Simulation summary

1. Si(111) surface with each topmost Si atom capped by one CH₃, F atom (in BF2; bonded to B; one of 2 alike) of reacted BF3 (split into CH3BF2 (with CH3 from the slab, with no bond to the surface) and F (on Si)), coverage 0.87 per nm²: r²SCAN+rVV10 (remark: other products may be lower) r(F-B) 1.33 angstrom, height relative to the topmost heavy atom of the surface before adsorption 2.1 angstrom
2. a-HfO₂ with OH coverage of 6.7 nm⁻², F atom (bonded to B, and to Hf of the surface) of intact adsorbed BF3, coverage 0.84 per nm²: r²SCAN+rVV10 (remark: one small patch, and a learned potential made the glass; a bond of the surface opens) r(F-B) 1.49 angstrom, F(adsorbate)-Hf(surface) bond distance 2.28 angstrom, height relative to the topmost heavy atom of the surface before adsorption -1.1 angstrom